Computed values

Neutral interstitial Sb in pyrite-type palladium diantimonide (24-atom supercell) was studied in PBEsol, where its maximum host-atom displacement Δr_max equals 1.237 Å.
Neutral He at an interstitial site in face-centered cubic rhodium (27-atom supercell) was studied in r²SCAN, where its maximum host-atom displacement Δr_max equals 0.136 Å.
Within PBE+D3(BJ), neutral interstitial C in YCBr [C2/m] (24-atom supercell) is found to have a maximum host-atom displacement Δr_max of 0.724 Å.
Within PBEsol, neutral interstitial Ge in Mg2TiGeO6 [R3] (40-atom supercell) is found to have a maximum host-atom displacement Δr_max of 0.621 Å.
A neutral Si interstitial in diamond cubic Si [Fd-3m] (32-atom cell) was studied in PBE, where its maximum host-atom displacement Δr_max equals 0.112 Å.
Neutral interstitial O in SiCO4 [C2221] (24-atom supercell) was studied in PBE, where its maximum host-atom displacement Δr_max equals 0.675 Å.
Within PBE+D3(BJ), a neutral missing S atom in CuBiSCl2 [Cmcm] (30-atom supercell) is found to have a maximum host-atom displacement Δr_max of 0.880 Å.
Within PBE, neutral interstitial Si in Ga2SiO5 [Pnma] (32-atom supercell) is found to have a maximum host-atom displacement Δr_max of 0.905 Å.
Within LDA, neutral Cu at an interstitial site in In6PAs3Sb2 [Pmm2] (24-atom supercell) is found to have a maximum host-atom displacement Δr_max of 0.166 Å.
Neutral interstitial Sn in ordered Sn0.5Si2.5N4 [Pm] (28-atom supercell) was studied in r²SCAN, where its maximum host-atom displacement Δr_max equals 0.932 Å.
Within PBEsol, neutral interstitial In in ordered In0.5Al0.5SnO3 [R3] (40-atom supercell) is found to have a maximum host-atom displacement Δr_max of 0.824 Å.
Within r²SCAN, a neutral N interstitial in Ni2Al5 [P63/mmc] (28-atom cell) is found to have a maximum host-atom displacement Δr_max of 0.092 Å.
Within PBE, neutral interstitial O in CuGaW2O8 [P2] (24-atom supercell) is found to have a maximum host-atom displacement Δr_max of 0.693 Å.
Neutral interstitial Lu in YLuTa2O8 [C2] (24-atom supercell) was studied in r²SCAN, where its maximum host-atom displacement Δr_max equals 0.357 Å.
A neutral C interstitial in Pd3Cu [I4/mmm] (32-atom cell) was studied in PBEsol, where its maximum host-atom displacement Δr_max equals 0.080 Å.
A neutral H interstitial in In2GaTe3 [P-3m1] (24-atom cell) was studied in r²SCAN, where its maximum host-atom displacement Δr_max equals 0.755 Å.